Calculated properties

Formula, System, Method, Remark, Result
Si3Ge (P-4m2) doped with boron to 1.9×10²⁰ cm⁻³ (0.521% of the silicon sites), "ordered alloy, periodic array of neutral dopants, site next to 4 Si, undoped r2SCAN lattice, site symmetry -42m, no SOC", LAK on r²SCAN geometries, "not checked against measurements; another form is close in energy, and other methods may prefer it", penetration of the Fermi level into the valence band 0.118 eV; depth of E_F below the CB edge 1.028 eV
"GaF3(01-12), fivefold site", "reaction Ga(CO)* + CO(g) → Ga(CO)2* at a top Ga atom (originally bonded to 5 F), 2.01 nm^2 surface supercell", r²SCAN+rVV10, not checked against measurements; a state may be metastable, reaction energy of ligand uptake 1.57 eV
the reaction Ti(N(CH3)2)3(Cp)* → Ti(cyclo[CCHCHCHCH])(N(CH3)2)3* + H* on Si-terminated C54-TiSi2(111) precovered with 13.2 H per nm², 1.82 nm² cell, rev-vdW-DF2, "this method missed its lab check on clean surfaces' barriers; the surface itself rearranges; the layer rearranges into a lower form than its reference; the layer has a lower arrangement that the search missed; counts from the reactant's rearranged layer; the top may be too high, as its layer is in a higher form than the reactant's; the search may have missed a lower arrangement of the layer; may include a further rebuilding of the surface", forward activation barrier from the adsorbed reactant 1.08 eV
β-Si3N4(0001) with 6.0 surface NH2 and 6.0 surface NH species per square nanometre, "reaction N-Si(SiCl3)Cl2* + N2H4 → N-Si(SiCl3)Cl(NHNH2)* + HCl (co-reactant's ligand exchange; following N-H* + Si2Cl6 → N-Si(SiCl3)Cl2* + HCl; the grafted Si is bonded to one NH of the surface; SiCl3 = trichlorosilyl), periodic surface cell, 1.50 nm²", transition-state theory on r²SCAN+rVV10, this method missed its lab check on barriers; a higher saddle may lie on the way; the products lie above the transition state, "base-10 logarithm of the rate constant (s⁻¹) at 300 °C, with the adsorbed state as the initial state 6.3; base-10 logarithm of the rate constant (s⁻¹) at 400 °C, with the adsorbed state as the initial state 7.5"
uncoated RuAl(110) substrate, "ordered monolayer of the carboxylic acid C11H5F17O2 (R-COOH → RCOO* + ½ H2, R = 1H,1H,2H,2H-perfluorodecyl), surface density 2.28 molecules per nm², 2 in each cell", rev-vdW-DF2, this kind of calculation missed its lab check; r2SCAN+rVV10's magnetism here may be an artefact; such changes were mostly too negative, work function shift ΔΦ on coating -0.45 eV
"initially bare amorphous HfO2, then modified (O replaced by 2 F: 0.8 per nm²)", "recoil ejection of F from the surface, kick along the outward normal to the F atom, which has 2 F-Hf bonds to the surface and lies 0.57 Å below the highest atom, 1.19 nm² cell at 0 K", r²SCAN molecular dynamics, not checked against measurements; a learned potential made the glass, estimated outward kinetic energy E_k retained by the fluorine atom after ejection by a recoil of 10.75 eV 1.92 eV
GaN, "complex of a gallium vacancy and a beryllium substitutional on gallium, M_tot = 1 μ_B at q = +1, M_tot = 0 μ_B at q = 0, metastable state at q = 0", HISS, the same atoms are lower as another defect; such values missed their lab check, "vertical emission energy for radiative capture of an electron by the defect in charge state +1 1.10 eV; vertical optical transition energy for electron ionization at q = 0 2.65 eV; vertical PL energy, valence band hole captured by the defect at q = 0 1.41 eV; vertical photoionisation energy for hole release from charge state +1 2.96 eV"
a Ga vacancy near the interface of Si3N4 on the polar faces of Al0.25Ga0.75N, "5.8 Å into the Al0.25Ga0.75N from interface 1, the metal face, (0001), of Al0.25Ga0.75N against Si3N4, at a site bonded to 4 N", HSE06, one site in one model; a metastable level; the defect moves or rebonds away from this site; a broken-symmetry spin state; this method missed its lab check, "E_t − E_v (+2/+1), Al0.25Ga0.75N 1.48 eV; depth of the (+2/+1) level below the Al0.25Ga0.75N conduction band minimum 2.24 eV; thermodynamic transition level ε(+2/+1) relative to the valence band maximum of amorphous Si3N4 0.65 eV; (+2/+1) charge transition level below the CBM of amorphous Si3N4 3.79 eV"
m-ZrO2, "complex of a gallium substitutional on zirconium and an aluminum substitutional on zirconium, charge -1, spin 1/2, about C1 symmetry, nucleus: Zr with 7 O at 2.03 to 2.29 Å, 2.23 Å from the atom with the most spin", HSE06, this charge is never the stable one, e²qQ/h (⁹¹Zr) 36.4 MHz; EFG asymmetry parameter η 0.36; N↑ − N↓ in the atom's Voronoi cell -0.008 electrons; net s-electron spin within the atom's projector augmented-wave sphere -0.002 electrons; atomic d spin population ρ_d (PAW sphere) -0.007 electrons
gaseous Zn(OSiMe3), name: (trimethylsiloxo)zinc, binary-encounter-Bethe (BEB) theory on G0W0 levels//ωB97X-D3(BJ), not checked against measurements, total electron-impact ionization cross section Q_ion(10 eV) 0.151 Å²; total electron-impact ionization cross section Q_ion(12 eV) 0.844 Å²; total electron-impact ionization cross section Q_ion(15 eV) 2.74 Å²; total electron-impact ionization cross section Q_ion(20 eV) 6.76 Å²; total electron-impact ionization cross section Q_ion(30 eV) 12.4 Å²; total electron-impact ionization cross section Q_ion(50 eV) 16.9 Å²
gas-phase dissociative ionization e⁻ + TaCl4(hfac) → TaCl4⁺ + hfac + 2 e⁻, hfac: hexafluoroacetylacetonato, PBE0-D3(BJ)//ωB97X-D3(BJ), not checked against measurements, reaction threshold energy from thermochemistry at 0 K 11.29 eV
fluorine-passivated α-Al2O3(0001) with 10.2 fluorine atoms per nm², "ligand transfer F* + AlH(CH3)2 → H* + AlF(CH3)2, which hands H to a top Al atom (originally bonded to 2 O and 2 F), 1.37 nm^2 surface supercell", RPBE//r²SCAN+rVV10, not checked against measurements; the starting site has a lower form, "adsorption energy before reaction (negative if bound) -1.07 eV; ΔE_rxn (separated reactants → separated products) -0.28 eV; final-state energy before desorption, relative to the separated reactants -1.16 eV; energy of the desorbed gaseous product relative to its adsorbed state 0.88 eV"